DFT results

| Crystal | Symmetry | Method | DOS near E_F (about ±0.2 eV) [states/eV per atom] | Average Fermi velocity [10⁵ m/s] |
|---|---|---|---|---|
| calcium digermanide | P6/mmm | r2SCAN meta-GGA | 0.380 | 8.205 |